Computed values

Calculations on the initial uptake of MoCl5 with no inhibitor on bare Mo(110) versus hydroxylated monoclinic HfO2(-111), with 2.3 terminal OH and 2.3 bridging OH per nm² (10 Pa precursor partial pressure) with transition-state theory on optB88-vdW//r2SCAN+rVV10 (no better than guessing on published processes) (remark: r2SCAN+rVV10 missed its lab check on sticking probabilities; first steps on ideal surfaces, not a film's selectivity; this approach missed its lab check on selectivity; uptake on Mo(110) may be too high; uptake on crystalline HfO2 may be too high) yield a log10 of the uptake rate on Mo(110) over that on crystalline HfO2 (250 °C) of 0.0, a log10 of the uptake rate on Mo(110) over that on crystalline HfO2 (400 °C) of 0.0 and a log10 of the uptake rate on Mo(110) over that on crystalline HfO2 (550 °C) of 0.0.